Simulation summary

aqueous-phase scission of the silicon–oxygen bond in Si(OSiH3)F2-OSiH3 (a molecular model for SiO2) by the HF2⁻ ion, extra explicit waters: 6, etchant: 1 M, mechanism: associative by ωB97M-V/C-PCM//B3LYP-D4 (remark: this method missed its lab check) → overall free-energy barrier ΔG‡ (25 °C, largest climb from the reactants or any earlier minimum) 39.6 kJ mol⁻¹, base-10 logarithm of the per-bond Eyring rate in s⁻¹ at 25 °C and an etchant concentration of 1 mol L⁻¹ 5.9
aqueous Si(OH)3-CH2Si(OH)3 + H2O reaction (Si–C cleavage, cluster model of SiC or SiCO), 3 additional explicit water molecules, pure water, associative mechanism by ωB97M-V/SMD//B3LYP-D4 (remark: this method missed its lab check) → overall free-energy barrier ΔG‡ (25 °C, largest climb from the reactants or any earlier minimum) 171.9 kJ mol⁻¹, log₁₀(k_TST/s⁻¹) per bond (pure H₂O, 25 °C) -17.3
nucleophilic cleavage of the Si–O bond of SiF3–OHf(OH)3, a molecular model of hafnium silicate, by the F⁻ ion in water, extra explicit waters: 3, etchant: 1 M, mechanism: associative by r2SCAN-D4/SMD//B3LYP-D4 (remark: this method missed its lab check; the metal has fewer neighbors than in many solids, so may react far more easily than its film; the metal may hold too few waters; forms with a further bridge, which can be much lower, were left out) → overall free-energy barrier ΔG‡ (25 °C, largest climb from the reactants or any earlier minimum) 38.3 kJ mol⁻¹, base-10 logarithm of the per-bond Eyring rate in s⁻¹ at 25 °C and an etchant concentration of 1 mol L⁻¹ 6.1
the aqueous cleavage of the Si-Si bond of SiH2(SiH3)-SiH3 (a cluster model of silicon) by F⁻, 4 further explicit waters, etchant at 1 mol/L, an alternative to the lowest path found, associative path by r2SCAN-D4/SMD//B3LYP-D4 (remark: this method missed its lab check) → overall free-energy barrier ΔG‡ (25 °C, largest climb from the reactants or any earlier minimum) 108.0 kJ mol⁻¹
cleavage of the Hf-O bond in Hf(OSiH3)2(OH)-OSiH3 (a model cluster for Hf silicate) by aqueous H3PO4, with 3 more explicit water molecules and 1 mol dm⁻³ etchant, entering group attaches to the metal first, not the most favourable route found by ωB97M-V/C-PCM//B3LYP-D4 (remark: this method missed its lab check; rough, as a constrained structure stands in for a saddle; the metal has fewer neighbors than in many solids, so may react far more easily than its film; the metal may hold too few waters; ωB97M-V's barriers on metals are below measured ones; forms with a further bridge, which can be much lower, were left out) → overall free-energy barrier ΔG‡ (25 °C, largest climb from the reactants or any earlier minimum) 64.6 kJ mol⁻¹
Si(OSiH3)2(SiH3)-H cluster (model of silicon's native oxide) with its Si-H bond oxidized by H2SO5 in water, 3 extra explicit water molecules, etchant 1 M with components pre-complexed, non-lowest alternative, concerted one-step oxidation by ωB97M-V/C-PCM//B3LYP-D4 (remark: this method missed its lab check) → overall free-energy barrier ΔG‡ (25 °C, largest climb from the reactants or any earlier minimum) 147.0 kJ mol⁻¹
aqueous-phase reaction Si(OH)3-Si(GeH3)3 + H2O (Si–Si cleavage, SiGe cluster model), 3 additional explicit water molecules, pure water, direct pathway without an adduct by PBE0-D3(BJ)/SMD//B3LYP-D4 (remark: this method missed its lab check) → overall free-energy barrier ΔG‡ (25 °C, largest climb from the reactants or any earlier minimum) 81.4 kJ mol⁻¹, log₁₀(k_TST/s⁻¹) per bond (pure H₂O, 25 °C) -1.5
aqueous Si–Ge oxidation reaction between H2SO5 and the SiH(OH)2–GeH3 molecular cluster model of SiGe, 3 additional explicit water molecules, 1 M preassociated etchant, stepwise oxidation by LC-ωPBE-D3(BJ)/SMD//B3LYP-D4 (remark: this method missed its lab check; ωB97M-V's barriers for Ge and SiGe are far above those from measured etch rates) → overall free-energy barrier ΔG‡ (25 °C, largest climb from the reactants or any earlier minimum) 94.7 kJ mol⁻¹, log10 of the Eyring rate constant per bond (s⁻¹) at 25 °C and 1 M preassociated etchant -3.8
the aqueous cleavage of the Sc-O bond of Sc(OH)F(H2O)-OSc(OH)2(H2O) (a cluster model of Sc2O3) by F⁻, 3 further explicit waters, etchant at 1 mol/L, an alternative to the lowest path found, a path on which the metal first binds the new group by LC-ωPBE-D3(BJ)/SMD//B3LYP-D4 (remark: this method missed its lab check; the metal has fewer neighbors than in many solids, so may react far more easily than its film; the metal may hold too few waters; ωB97M-V's barriers on metals are below measured ones; forms with a further bridge, which can be much lower, were left out) → overall free-energy barrier ΔG‡ (25 °C, largest climb from the reactants or any earlier minimum) 35.9 kJ mol⁻¹
hydrolytic cleavage of the silicon–oxygen bond of the SiO2 model compound Si(OSiH3)2(OH)-OH by H3O⁺ in aqueous acid, extra explicit waters: 3, etchant: 1 M, mechanism: associative by PBE0-D3(BJ)/SMD//B3LYP-D4 (remark: this method missed its lab check; probably too high, as the hydronium must stay beside the bond) → overall free-energy barrier ΔG‡ (25 °C, largest climb from the reactants or any earlier minimum) 74.3 kJ mol⁻¹, base-10 logarithm of the per-bond Eyring rate in s⁻¹ at 25 °C and an etchant concentration of 1 mol L⁻¹ -0.2
wet-etch step in which H3PO4 in water breaks the Sn-O bond of the SnO cluster model Sn(OH)-OSnOH, pathway with the entering group first bound to the metal, at 1 M etchant with 3 more explicit waters by PBE0-D3(BJ)/SMD//B3LYP-D4 (remark: this method missed its lab check; rough, as its top isn't a saddle; the metal has fewer neighbors than in many solids, so may react far more easily than its film; the metal may hold too few waters; ωB97M-V's barriers on metals are below measured ones; forms with a further bridge, which can be much lower, were left out) → overall free-energy barrier ΔG‡ (25 °C, largest climb from the reactants or any earlier minimum) 24.3 kJ mol⁻¹, base-10 logarithm of the per-bond Eyring rate in s⁻¹ at 25 °C and an etchant concentration of 1 mol L⁻¹ 8.5
silicon nitride wet-etch step in which water, aided by NH3, cleaves the Si-N bond of the model cluster Si(OH)2F-NHSiH3 in aqueous solution, extra explicit waters: 3, etchant: 1 M, mechanism: associative by ωB97M-V/SMD//B3LYP-D4 (remark: this method missed its lab check; ωB97M-V's Si-N barriers are far below those from measured etch rates) → overall free-energy barrier ΔG‡ (25 °C, largest climb from the reactants or any earlier minimum) 36.4 kJ mol⁻¹, base-10 logarithm of the per-bond Eyring rate in s⁻¹ at 25 °C and an etchant concentration of 1 mol L⁻¹ 6.4, log10 of the bimolecular Eyring rate constant per bond (L mol⁻¹ s⁻¹, 25 °C, dilute limit) 6.4
reaction in which aqueous peracetic acid oxidizes the silicon–hydrogen bond of the Si(GeH3)(SiH3)2-H cluster model for SiGe, extra explicit H2O: 3, etchant: 1 mol/L, mechanism: one-step oxidation by r2SCAN-D4/SMD//B3LYP-D4 (remark: this method missed its lab check; another saddle is lower in this method) → overall free-energy barrier ΔG‡ (25 °C, largest climb from the reactants or any earlier minimum) 95.3 kJ mol⁻¹, base-10 logarithm of the per-bond Eyring rate in s⁻¹ at 25 °C and an etchant concentration of 1 mol L⁻¹ -3.9
hydrolytic cleavage of the germanium–oxygen bond of the GeO2 model compound Ge(OH)3-OGe(OH)3 by H3O⁺ in aqueous acid, explicit solvation by 2 further H2O, 1 mol dm⁻³ etchant, associative mechanism as an alternative to the lowest route found by ωB97M-V/C-PCM//B3LYP-D4 (remark: this method missed its lab check; probably too high, as the hydronium must stay beside the bond) → overall free-energy barrier ΔG‡ (25 °C, largest climb from the reactants or any earlier minimum) 60.3 kJ mol⁻¹
oxidation of the Si-Si bond of Si(OH)F-Si by peracetic acid with HF in water, on an edge of a ten-atom silicon cage capped with H as on a (100) face (cluster model), 3 additional explicit water molecules, 1 M preassociated etchant, stepwise oxidation by ωB97M-V/SMD//B3LYP-D4 (remark: this method missed its lab check) → overall free-energy barrier ΔG‡ (25 °C, largest climb from the reactants or any earlier minimum) 61.1 kJ mol⁻¹, log10 of the Eyring rate constant per bond (s⁻¹) at 25 °C and 1 M preassociated etchant 2.1
reaction of the OH⁻ ion with SiH(GeH3)(OH)-H (a cluster model of SiGe) in water that breaks the Si-H bond, explicit solvation by 3 further H2O, 1 mol dm⁻³ etchant, associative mechanism as an alternative to the lowest route found by ωB97M-V/SMD//B3LYP-D4 (remark: this method missed its lab check) → overall free-energy barrier ΔG‡ (25 °C, largest climb from the reactants or any earlier minimum) 58.7 kJ mol⁻¹